At the HSE06 (partly with r2SCAN force constants) + T-matrix and Boltzmann transport level, zirconium substituting for boron in c-BN (charge state +1, free-carrier scattering neglected) (remark: the same calculation in r2SCAN missed its lab check on dopants that give free carriers; the defect's scattering is probably a little low; from a small supercell, whose images affect the defect strongly) shows a threshold defect concentration (lowering the lattice thermal conductivity at 300 K by 10%) of 2.4e+18 cm⁻³ and a threshold defect concentration (lowering the lattice thermal conductivity at 300 K by 50%) of 3.9e+19 cm⁻³.
At the r2SCAN with HSE06 band edges + a polaron self-interaction correction level, Al on Pb's site in Pb2ZrTiO6 (R3m) (on the 3a site with 9 O neighbours at a mean 2.77 Å, in the growth that favours it most, with chemical potentials relative to the elements of -4.53 eV for Al and 0 eV for Pb) (remark: not checked against measurements) shows a formation energy with Fermi level at valence band top (charge 0) of 3.48 eV.
At the RPBE on r2SCAN+rVV10 geometries level, one titanium atom on a free-standing graphene sheet with a four-atom vacancy (a carbon atom and its three bonded neighbours removed) (remark: the same calculation in r2SCAN+rVV10 missed its lab check) shows a binding energy (at its deepest site, against the free atom, positive if bound) of 4.48 eV and an energy relative to an adatom on the pristine sheet (at its deepest site) of -3.35 eV.
At the r2SCAN+rVV10 level, the band of the bend of H bonded to two Si (mixed with the bend of SiH bonded to two Ge; the higher in wavenumber of 2 such; one mode per cell) at the reacting site after the step H* + H* → H2(g) (with both atoms from the first of two neighbouring top atoms that aren't dimerised (SiH-H and SiH-H); each site atom also has an outer H) on H-covered Ge(001)-2×1, with its top layer of Si (cell area 2.6 nm²) (remark: the product may have lower forms) shows a harmonic wavenumber of 770 cm-1 and a harmonic wavenumber with D in place of H of 567 cm-1.
At the PBEsol ΔSCF on r2SCAN geometries level, a complex of aluminum on a lattice site and carbon on a lattice site in diamond cubic Si (charge -1, atom: Al with 1 C at 2.09 Å and 3 Si at 2.47 Å, part of the defect) (remark: such values missed their lab check, which had only other elements; one k-point can split like atoms by about 0.3 eV) shows a core-level Al 2p binding-energy shift (relative to Al on Si's site at charge -1) of 0.66 eV.
According to r²SCAN, amorphous Ru37Ta37N26 (non-spin-polarized) (remark: not checked against measurements; a learned potential made the glass) has a density of 13.24 g/cm³ and a density of states at the Fermi level of 0.48 states/(eV atom).
At the RPBE on r2SCAN geometries level, silver substituting for nitrogen in cubic titanium nitride (TiN) (Fm-3m) (remark: not checked against measurements) shows a solution energy (against bulk Ag and N2) of 7.87 eV.
At the a mean-field microkinetic model on rev-vdW-DF2 (worse than guessing on published processes) level, thermal atomic layer deposition of Rh on Rh(211) using CpRh(CO)2 and H2 (doses: 10 Pa for 2 s then 100 Pa for 10 s, with 5 s purges) (remark: this model missed its lab check; every site acts as a step edge in the model; the precursor already loosens a ligand as it lands; the model has no sink for the precursor's carbon, so any that stays limits growth; no growth of Rh; that may be false, as this functional puts deposition too far uphill) shows a net Rh growth per cycle (100 °C) of 0.00 atoms/nm².
According to r2SCAN+rVV10, the reaction CoCp(CO)2 → Co(C5H5)(CO)* + CO* (dissociative adsorption) on clean iridium (111) surface (1.02 nm² surface cell) (remark: other bonds change too) has a zero-point correction to the reaction energy (from the separated reactants to the product) of 0.00 eV.
At the r2SCAN-D4//ωB97X-D3(BJ) level, the gas-phase dissociative ionization e⁻ + CoMe → Co + CH3⁺ + 2 e⁻ (remark: not checked against measurements; the double hybrid and the other functionals disagree) shows a thermochemical threshold energy at 0 K of 12.51 eV.
According to HSE, an O vacancy near the interface of amorphous Al2O3 on amorphous SiO2 (1.2 Å into the amorphous Al2O3 from interface 1, total charge +2, reaction: H in the O vacancy + H on a nearby anion → the vacancy + H2) (remark: one path at one site in one model; the reactants have a lower arrangement; not checked against measurements) has a reaction energy (final less initial state) of 0.09 eV.
At the r2SCAN+rVV10//rev-vdW-DF2 level, C6H6 adsorbed on Ru(10-15) (remark: the same calculation in rev-vdW-DF2 missed its lab check on binding energies) shows a harmonic free energy of adsorption at 10 Pa (200 °C) of -1.69 eV, a harmonic free energy of adsorption at 10 Pa (300 °C) of -1.44 eV and a harmonic free energy of adsorption at 10 Pa (400 °C) of -1.20 eV.
At the ωB97M-V//r2SCAN+rVV10 level, the reaction O-[C4H12NSi]* + HfCl4 → O-HfCl3* + [C4H12NSi]Cl at a full inhibitor layer of bis(dimethylamino)dimethylsilane (bound by SiMe2(NMe2)2 + H* → SiC4H12N* + C2H7N; 1.8 per nm²), less one molecule per cell, on a-Al2O3 slab with 7.2 surface OH per nm² (1.11 nm² supercell) (remark: not checked against measurements; an unconfirmed saddle; one patch of a glass that a learned potential made; the slab has a lower form) shows a transition-state energy (relative to the separated reactants) of -0.18 eV and an activation barrier (from the adsorbed state) of 2.72 eV.
According to PBEsol ΔSCF on HSE06 geometries, a Si atom (bonded to 3 Si at 2.35 to 2.38 Å and 1 Ge at 2.42 Å; 1.9 Å into the Si0.75Ge0.25 from the interface) in a stack of SiO2 on relaxed Si0.75Ge0.25(001) (remark: atoms' shifts narrowly missed their lab check; one small model of the interface; the alloy is an ordered stand-in; the frozen core made Si's shifts 12% too large in test molecules) has a core-level Si 2p binding-energy shift (relative to the mean line inside the Si0.75Ge0.25) of -0.01 eV, an initial-state part of the Si 2p shift (relative to the mean line inside the Si0.75Ge0.25) of -0.07 eV and a final-state (screening) part of the Si 2p shift (relative to the mean line inside the Si0.75Ge0.25) of 0.06 eV.
At the harmonic transition-state theory on r2SCAN+rVV10//rev-vdW-DF2 level, the reaction SiClOC(CH3)(CHC(CH3)(O))* → acac* + SiCl* on Sc/Si-terminated ScSi(010) (axes c < a < b) (acac: acetylacetonate) (remark: the same calculation in rev-vdW-DF2 missed its lab check on barriers; the program warned about an electronic state; the path may rise further; only an estimate, as no saddle converged; further bonds break past the saddle) shows a log10 of the forward rate constant in s⁻¹ (200 °C) of 12.4, a log10 of the forward rate constant in s⁻¹ (300 °C) of 12.4 and a log10 of the forward rate constant in s⁻¹ (400 °C) of 12.4.
According to LAK + Landauer transport, the Σ5 (310)[001] symmetric tilt GB in CsCl-type NiAl with P on Ni sites (areal solute density 1.29 atoms/nm²) (remark: the same calculation in r2SCAN missed its lab check on pure metals' clean boundaries; may not be converged) has a specific resistance added to the clean boundary's of 0.182 fΩ m², a specific resistance of 0.777 fΩ m², a mean electron reflection probability of 43.7 % and a Landauer conductance per area of 0.5618 ×10¹⁵ S/m².
According to r2SCAN-D4//ωB97X-D3(BJ), the gas-phase dissociative ionization e⁻ + HNEtMe → CH3NHCHCH3 + H⁺ + 2 e⁻ (parent molecule: ethylmethylamine) has a thermochemical threshold energy at 0 K of 17.22 eV.
According to HSE, interstitial Ta in β-Si3N4 (P63/m) (charge +1, spin 1, about S6 symmetry, nucleus: Ta with 6 N at 2.40 to 2.41 Å, part of the defect and with the most spin) (remark: transition-metal guests' couplings missed their lab check; much of the isotropic part may be the PAW potential's error; the PAW potential made test molecules' isotropic parts too large; the orbital term is left out, and may be large; the isotropic part lacks core polarization; in a test radical the isotropic part was over 25% off the all-electron value) has an isotropic ¹⁸¹Ta hyperfine coupling a of 621 MHz.
At the transition-state theory on HSE06-D3(BJ)//r2SCAN+rVV10 level, the reaction O-H* + Hf(NEtMe)4 → O-Hf(NEtMe)3* + HNEtMe (Hf(NEtMe)4 = tetrakis(ethylmethylamido)hafnium) at a full inhibitor layer of acetylacetone (enol) (bound by Hacac + OH* → C5H7O2* + H2O; 3.3 per nm²) on a-HfO2 slab with 6.7 surface OH per nm² (at a gas pressure of 10 Pa, in a 1.19 nm² simulation cell) (remark: not checked against measurements; a surface atom is drawn up, over an unknown barrier; an unconfirmed saddle; crowded by its periodic images; one patch of a glass that a learned potential made; with estimated vibrations) shows a Arrhenius activation energy of the reaction from the adsorbed state (250 °C) of 2.07 eV and a log10 of the rate constant of the reaction from the adsorbed state in s⁻¹ (250 °C) of -10.5.
According to LDA on r2SCAN+rVV10 geometries, a free-standing (0001) film of 8 cation layers cut from layered hexagonal (P63/mmc) GaN (Miller indices referred to a 3.3 × 3.3 × 4.7 Å cell, clean surface) (remark: not checked against measurements) has a surface energy (mean of both faces) of 0.53 J/m², an energy relative to the bulk wurtzite (P63mc) phase of 565.0 meV per cation, an energy of the crystal that it was cut from relative to the bulk wurtzite (P63mc) phase of 486.9 meV per cation and a magnitude of the difference between its faces' vacuum levels of 0.00 eV.
At the r2SCAN+rVV10//rev-vdW-DF2 level, CHOH* → CH* + OH* on Si-terminated Mo5Si3(110) (remark: the same calculation in rev-vdW-DF2 missed its lab check) shows an activation barrier from the adsorbed reactant of 0.04 eV.
According to PBEsol + Boltzmann transport with a constant mean free path, filled beta-Mn-type Mo3Pt2N (DFT-r2SCAN optimised crystal structure) (remark: the same calculation in r2SCAN missed its lab check) has an apparent carrier density from the size of the mean Hall coefficient at 295 K of 0.505 ×10²² cm⁻³ and a Hall mobility at 295 K per nm of mean free path of 1.95 cm²/(V s).
According to LAK on r2SCAN geometries, an O atom (neighbours In at 2.05 Å (which has 6 O), In at 2.08 Å (4 O), In at 2.16 Å (6 O); 2.49 Å from the defect) at an O vacancy holding two H (charge +1; as two H on metals; the missing O was bonded to 1 In and 3 Zn; nearest metals In at 1.9 Å, Zn at 2.1 Å, Zn at 2.2 Å, Zn at 2.4 Å and In at 3.3 Å) in amorphous In-Zn oxide (In:Zn = 1:3) (remark: a learned potential made the glass; the structure isn't a minimum in HSE06; this form is never the stable one in HSE06) has a net s spin on the atom (in its PAW sphere) of 0.002 electrons and a net p spin on the atom (in its PAW sphere) of 0.058 electrons.
According to ωB97M-V//ωB97X-D3(BJ), gaseous GeCl3(NCO) (name: trichloro(isocyanato)germane) has a change in the cation's energy on relaxing from the neutral's geometry of -0.53 eV and a change in the anion's energy on relaxing from the neutral's geometry of -1.46 eV.